DFT results

r2SCAN+rVV10//rev-vdW-DF2 predicts that the elementary step Ti(NH2)Br3* → Ti(NH)Br3* + H* at the N/Ti-terminated (100) surface of TiN (remark: the same calculation in rev-vdW-DF2 missed its lab check) has an activation energy (Ea) relative to the adsorbed reactant state of 1.38 eV.
PBEsol + transition-state theory with r2SCAN vibrations predicts that AlCu3 (Pmmn) (Cu-rich by 0.2 at.%, lattice parameter a smaller than b) (remark: the same calculation in r2SCAN missed its lab check on diffusion in compounds; leaves out a mechanism that could be faster; a lower path may exist) has an Arrhenius activation energy of the c-axis mass-transport diffusion coefficient of complete formula units (not a tracer coefficient) at 300 °C of 2.59 eV, a lg(D∥c/(cm²/s)) for net, non-tracer transport of complete formula units, T = 100 °C of -32.7, a lg(D∥c/(cm²/s)) for net, non-tracer transport of complete formula units, T = 300 °C of -22.1 and a lg(D∥c/(cm²/s)) for net, non-tracer transport of complete formula units, T = 400 °C of -18.6.
B2GP-PLYP-D3(BJ)//ωB97X-D3(BJ) gives the gas-phase dissociative ionization e⁻ + CO(OH)2 → HOCO⁺ + OH + 2 e⁻ (parent molecule: carbonic acid) (remark: this method's mean absolute error is over its lab check's limit) a minimum energy thermochemically required for the reaction at 0 K of 12.68 eV.
DFT (PBEsol) gives a silicon–vacancy defect pair (Si_Ag–v_Ag) in face-centered cubic silver (in the lowest-lying minimum on its diffusion path) (remark: a rival form or path lies close; this method missed its lab check) an Ω_rel of -8.2 Å^3.
transition-state theory on rev-vdW-DF2//r2SCAN+rVV10 predicts that MoO2Cl2 adsorbed on a full inhibitor layer of aniline (bound by aniline → aniline*; 1.8 per nm²) on clean platinum (111) surface (surface cell area 1.67 nm², p = 10 Pa) (remark: not checked against measurements; with estimated vibrations) has a log10 θ_mol,eq (fractional, non-reactive) at 400 °C of -5.5.
r2SCAN meta-GGA predicts that V_As near the interface of Al2O3 with cation-terminated In0.5Ga0.5As(001) (In0.5Ga0.5As side of interface 2 between the lower cation-terminated In0.5Ga0.5As(001) surface and Al2O3, depth 1.9 Å, site bonded to 2 Ga and 2 In) (remark: one site in one model; one charge is only metastable; includes a wider rearrangement of the stack; the same calculation in HSE06 missed its lab check) has an E(+1/0) − EV, with EV of In0.5Ga0.5As of 0.54 eV, an E(+1/-1) − EV, with EV of In0.5Ga0.5As of 0.48 eV, an E(0/-1) − EV, with EV of In0.5Ga0.5As of 0.43 eV and an E(-1/-2) − EV, with EV of In0.5Ga0.5As of 1.35 eV.
DFT (PBEsol) predicts that GaN with 16.7% cation-site Y doping in the layered-hexagonal (h-BN-type) phase, layers held planar (on a wurtzite-phase (0001) template at -2% epitaxial strain, single quasirandom Ga40Y8N48 supercell) (remark: the same calculation in HSE06 missed its lab check) has a calculated VBM–CBM gap (counting any defect levels) of 1.54 eV.
DFT (PBEsol) predicts that the (9 9 -2) free surface of tantalum (Im-3m) (non-reconstructed, misoriented from the (110) plane) (remark: not checked against measurements) has a work function of 4.52 eV.
r2SCAN+rVV10 predicts that t-phase Hf0.25Zr0.75O2 (space group P42/nmc) with 6.25 cation% Ce (relaxed lattice parameters and positions (zero stress), one Zr23Hf7Ce2O64 SQS, no configurational averaging) has a density ρ of 7.134 g/cm^3 and an effective polar-mode frequency of 197 1/cm.
optB88-vdW//rev-vdW-DF2 predicts that the surface step CH3C* + O* → CH2C* + OH* on the (0001) face of cobalt (remark: the same calculation in rev-vdW-DF2 missed its lab check) has an activation barrier from reactants adsorbed at infinite separation of 1.39 eV.
ωB97X-D3(BJ) gives gaseous ZrCl3(acac)⁻ (doublet, anion of: (acetylacetonato)trichlorozirconium) a zero-point vibrational energy (ZPVE) of 3.120 eV.
CCSD(T)//ωB97X-D3(BJ) gives the vapor-phase conversion of MoOCl4 and SiH2Cl2 into MoH(O)Cl3 and SiHCl3 by exchange of ligands (remark: not checked against measurements; its basis overbinds saddles with such heavy atoms, so the barrier is probably too low) an enthalpy of the singlet transition state relative to the separated reactants at 298 K of 66.2 kJ/mol.
PBE0-D3(BJ)/SMD//B3LYP-D4 gives aqueous Si-N bond rupture in the Si(OSiH3)2(NH2)-NHSiH3 cluster model of Si oxynitride with F⁻ as the etching species (with 3 extra explicit water molecules and 1 M etchant, via an associative route) (remark: this method missed its lab check; ωB97M-V's Si-N barriers are far below those from measured etch rates) a largest free energy barrier at 25 °C measured from the reactants or any preceding minimum of 88.0 kJ/mol and a log10 of the per-bond transition state theory rate in s⁻¹ at 25 °C in 1 M etchant of -2.6.
HISS gives carbon on the oxygen site (C_O) in baddeleyite-type hafnium oxide (at the O site with 3 Hf neighbors (average distance 2.08 Å), spin moment 0 μB in the +4 charge state and 1 μB in the +3 charge state, with the +4 charge state in a metastable structure) (remark: it has rearranged away from the named sites; the host also self-traps holes; such barriers missed their lab check, and real ones can be far lower) a classical barrier for hole capture at charge state +3 (configuration-coordinate diagram) of 0.34 eV and an Eb (Marcus), hole capture, q = +3 of 0.30 eV.
LAK + defect scattering theory predicts that boron at an interstitial site (B_i) in tantalum disilicide (P6222) (remark: not checked against measurements) has an orientationally averaged specific residual resistivity (dilute limit) of 30.5 μΩ cm per at.%.
r2SCAN+rVV10 on rescaled rev-vdW-DF2 geometries gives W in place of one Si atom 4.5 Å below the Si-terminated hexagonal MoSi2(10-11) surface (remark: the same calculation in rev-vdW-DF2 missed its lab check on pure metals) a substitution energy E_sub (W on the Si site, elemental solid reference states) of 2.65 eV.
LAK + Boltzmann transport with a constant mean free path gives NiNbAs2 (Pnma) (r2SCAN-relaxed structure, b < a < c) (remark: the same calculation in r2SCAN missed its lab check) an ordinary Hall coefficient R0 at 295 K in a weak field parallel to a (negative for electron-like carriers) of 6.33 ×10⁻¹⁰ m³/C, a low-field Hall coefficient R0 for H ∥ b at T = 295 K of 2.75 ×10⁻¹⁰ m³/C, an ordinary Hall resistivity per unit field ρH/B at 295 K for weak B along c (negative for electron-like conduction) of -1.64 ×10⁻¹⁰ m³/C and a directional mean of the ordinary Hall coefficient for ωcτ ≪ 1 at 295 K (RH < 0 for electrons) of 2.48 ×10⁻¹⁰ m³/C.
transition-state theory on rev-vdW-DF2//r2SCAN+rVV10 predicts that the etch step (*Si)SiF3 + *Ge-F → *Si + *Ge + SiF4(g) (SiF4 leaving, with a neighbour's F; once the site has reacted with 2 F2) on Si0.5Ge0.5(100) (2×1) reconstruction with one F on each atom of the dimers (site with one Si initially bonded to three F (1.56, 1.59, 1.60 Å) and one Si (2.34 Å), cell area 1.22 nm²) (remark: r2SCAN+rVV10 missed its lab check on barriers; one random arrangement of the alloy) has a decimal logarithm of the rate constant for surmounting the barrier (s⁻¹) at T = 25 °C of 2.1, a decimal logarithm of the rate constant for surmounting the barrier (s⁻¹) at T = 250 °C of 6.9 and a decimal logarithm of the rate constant for surmounting the barrier (s⁻¹) at T = 600 °C of 9.4.
r2SCAN + Boltzmann transport gives L12 zirconium trialuminide (remark: this method missed its lab check) an electron mean free path at 295 K, ρλ/ρph of 9.91 nm and a current-weighted electron MFP at 295 K of 10.4 nm.
rev-vdW-DF2 predicts that a single Sb dopant replacing a host atom 1.8 Å under the Ir(100) surface (remark: this method missed its lab check on pure metals; the real surface reconstructs, unlike this one; metastable, as the impurity lies over 1 eV lower away from the site) has a reaction energy of Sb-for-Ir substitution by SbH3 gas, with 3/2 H2(g) and solid Ir as by-products of -0.19 eV and a segregation energy E_seg with respect to the same type of site at a depth of 3.8 Å (negative if this site is favoured) of -0.07 eV.
HSE06 hybrid DFT gives a vacancy of O in α-Al2O3 (R-3c) (charge -1, spin 1/2, about C1 symmetry, nucleus: O with 3 Al at 1.78 to 1.87 Å, 4.47 Å from the atom with the most spin) (remark: this charge is never the stable one) a p-orbital spin population in the atom's PAW sphere of 0.034 electrons.
r2SCAN+rVV10 predicts that an (010)-oriented 180° domain boundary in polar orthorhombic Zr0.929Ti0.071O2, space group Pca2_1 (tetragonal distortion of opposite sign in the two domains, polar layers at the same height, Pbca locally, 1 random configuration, cell size 168 sites) (remark: not checked against measurements) has a wall energy of -14 mJ/m² and a mean barrier for the wall to move one step, held flat (with oxygen crossing the cation plane) of 190 mJ/m².
HSE06 hybrid DFT predicts that Cu on Si's site in 4H-SiC (P63mc) (4H polytype, charge +1, spin 1, on the hexagonal site of Si, about C1 symmetry, nucleus: Si with 4 C at 1.88 to 1.89 Å, 1.88 Å from the atom with the most spin) has an atomic spin population (Voronoi partitioning) of 0.006 electrons, a s contribution to the site's PAW-sphere spin magnetisation of -0.002 electrons, a p-orbital spin population in the atom's PAW sphere of -0.005 electrons and a d contribution to the site's PAW-sphere spin magnetisation of 0.008 electrons.
r2SCAN+rVV10 gives a shorted capacitor of tetragonal (P4mm) PbTiO3 (001) between RuO2-ended SrRuO3(001) electrodes (25 cation planes thick, ending in PbO, cubic perovskite SrRuO3 strained to fit the film, abrupt single-domain model, planes counted from the interface that the polarization points away from) (remark: not checked against measurements) a layer-resolved density of states at EF for cation layer 19 of 2e-06 per eV per cation, a layer-resolved density of states at EF for cation layer 20 of 7.6e-05 per eV per cation, a layer-resolved density of states at EF for cation layer 21 of 5.9e-05 per eV per cation, a layer-resolved density of states at EF for cation layer 22 of 0.0026 per eV per cation, a layer-resolved density of states at EF for cation layer 23 of 0.0032 per eV per cation and a layer-resolved density of states at EF for cation layer 24 of 0.036 per eV per cation.
a mean-field microkinetic model on r2SCAN+rVV10//rev-vdW-DF2 (worse than guessing on published processes) predicts that thermal ALD of Ni2Si on Ni-terminated δ-Ni2Si(100) (axes b < a < c) from Ni(dmap)2, then SiH2I2 (doses: 10 Pa for 2 s then 100 Pa for 10 s, with 5 s purges, dmap: 1-dimethylamino-2-propoxide) (remark: this model missed its lab check; growth from the precursor alone may be false; the model has no sink for the precursor's carbon, so any that stays limits growth; some by-products' volatility is assumed; saturation is unsure, as dense layers rebuild the surface; no growth of Ni2Si, with solid C favoured; that may be false, as this functional puts deposition too far uphill) has a net Ni GPC at 400 °C of 0.049 atoms/nm² and a net Si GPC at 400 °C of 0.098 atoms/nm².
HSE06 on r2SCAN geometries predicts that an O atom (bonded to 3 Ga; 3.01 Å from the defect) at interstitial H (charge -1; as a hydroxyl; nearest metals Ga at 2.6 Å, Ga at 2.6 Å, Ga at 2.8 Å, Ga at 2.8 Å and Ga at 2.9 Å) in non-crystalline Ga2O3 (remark: such values missed their lab check; a learned potential made the glass; metals trap two of the electrons, and in HSE06 such forms are almost never as stable as charge +1) has an electric quadrupole coupling constant C_Q of the O-17 nucleus of 6.85 MHz.
r2SCAN meta-GGA gives hydrogen at an interstitial site (H_i) in diamond (carbon) (charge +1, C1 but nearly C2 symmetry, local vibrational mode: the 2nd highest of 2) a mode kinetic energy fraction on the defect H of 0.71, a squared amplitude of the normalized mass-weighted eigenvector on a C atom 1.14 Å from the defect H of 0.14, a squared amplitude of the normalized mass-weighted eigenvector on a C atom 1.13 Å from the defect H of 0.13 and a displacement angle θ relative to ⟨110⟩ (defect H) of 7 degrees.
DD-RSH-CAM gives hydrogen at an interstitial site (H_i) in bromellite (beryllium oxide) (remark: this method missed its lab check) an upper limit of the stable charge-state range of 1 e and a lower end of the stable charge-state range of -1 e.
HSE06 hybrid DFT predicts that a gallium vacancy defect (v_Ga) in cubic gallium arsenide (charge 0, spin 3/2, about C3v symmetry, nucleus: Ga with 4 As at 2.45 to 2.47 Å, 2.46 Å from the atom with the most spin, mean of 3 alike) (remark: the isotropic part lacks core polarization) has an isotropic hyperfine parameter a(⁶⁹Ga) of -13.6 MHz and an anisotropic part (A∥ − a_iso)/2 of the ⁶⁹Ga hyperfine interaction of 2.14 MHz.
ωB97M-V//ωB97X-D3(BJ) gives cleavage of free NbO(OH)2⁺ into NbO(OH) and OH with the charge remaining on NbO(OH) (remark: not checked against measurements) an energy change on dissociation at 0 K of 4.97 eV.
r2SCAN on r2SCAN+rVV10 geometries gives an N atom (bonded to 2 C and Si, and to Ru of the surface) of intact adsorbed SiH3(NMe2) on RuAl(110) (clean surface) (adsorbed at an areal density of 1.00/nm²) (remark: at best metastable, as a reacted form is lower) a N Bader charge (ground state) of -1.43 e, a Bader atomic charge q(N) in the core-hole final state, hole charge counted of -1.30 e and a Bader electrons gained by the adsorbate upon core-hole creation (overestimates the charge transfer) of 0.40.
CCSD(T)//ωB97X-D3(BJ) gives electron-impact cracking of Sn(O)H gas to SnH⁺ + O + 2e⁻ (remark: not checked against measurements) a minimum energy thermochemically required for the reaction at 0 K of 10.86 eV.